First-principles data

## a-SiBCN containing 8 at.% H (Si28B24N54C8H10 cell), one Ar atom
r2SCAN+rVV10 results
remark: not checked against measurements; the glass is a bond-switching model; in some cells counted from a lower form of the glass
barrier to diffusion (highest point of the easiest path through the glass, relative to the lowest site, median over 5 cells): 1.81 eV
barrier to diffusion with zero-point energy (highest point of the easiest path through the glass, relative to the lowest site, median over 5 cells): 1.82 eV

## hydrogenated amorphous silicon carbonitride (a-SiCN:H, 21 at.% H, Si46N32C26H28 cell), one Xe atom, at one supercell's bottleneck, with a closest Xe–H contact of 2.54 Å and its centre 2.21 Å from the nearest atom of the empty host
r2SCAN on r2SCAN+rVV10 geometries results
remark: not checked against measurements; the glass is a bond-switching model; bonds of the glass change; the gas only turns or shifts at the saddle; counted from a lower form of the glass
barrier to diffusion (highest point of the easiest path through the glass, relative to the lowest site): 4.67 eV

## amorphous silicon nitride with 20 at.% incorporated H (SiN:H, simulated as Si44N62H26), one NH3 molecule, diffusion bottleneck in a single cell, Si7N7 ring, centred 1.45 Å from the closest atom of the pristine glass, closest contact H···H at 1.67 Å
r2SCAN+rVV10 results
remark: not checked against measurements; the glass is a bond-switching model; bonds of the glass change; for the intact gas, which may also react with the glass; a lower path may be missing; counted from a lower form of the glass
barrier to diffusion (highest point of the easiest path through the glass, relative to the lowest site): 3.21 eV

## amorphous Ga2O3, one H2O molecule, at one cell's bottleneck, centred 1.86 Å from the nearest atom of the undisturbed glass, closest contact H to O 1.37 Å
PBE0-D3(BJ) on r2SCAN+rVV10 geometries results
remark: not checked against measurements; a learned potential made the glass; for the intact gas, which may also react with the glass; the gas reacts beyond the saddle; one of the path's saddles is unconfirmed, so the barrier may be too low; a lower site may be missing
barrier to diffusion (highest point of the easiest path through the glass, relative to the lowest site): 2.69 eV

## amorphous phase of Si4O5N2, one NO molecule, bottleneck in one amorphous cell, ringed by 8 Si, 3 N and 5 O atoms, centred 1.97 Å from the closest atom of the unperturbed matrix, shortest contact d(O–O) = 2.41 Å
rev-vdW-DF2 on r2SCAN+rVV10 geometries results
remark: not checked against measurements; a learned potential made the glass; the search can miss sites where the gas takes an electron or reacts; a structure isn't fully relaxed
barrier to diffusion (highest point of the easiest path through the glass, relative to the lowest site): 0.96 eV

## a-BN with sp² hybridization, one Ne atom
r2SCAN on r2SCAN+rVV10 geometries results
remark: not checked against measurements; the glass is a bond-switching model; in some cells counted from a lower form of the glass
barrier to diffusion (highest point of the easiest path through the glass, relative to the lowest site, median over 5 cells): 1.79 eV

## bond-switching model of amorphous SiO2 at normal density, one triplet O2 molecule, permeation bottleneck of one glass cell, within a ring comprising 7 silicon and 7 oxygen atoms, nearest atom of the undisturbed matrix 2.46 Å from the centre, shortest contact 2.52 Å, O to O
r2SCAN+rVV10 results
remark: this method missed its lab check on average over such films; the glass is a bond-switching model; the search can miss sites where the gas takes an electron or reacts; a structure isn't fully relaxed
barrier to diffusion (highest point of the easiest path through the glass, relative to the lowest site): 0.72 eV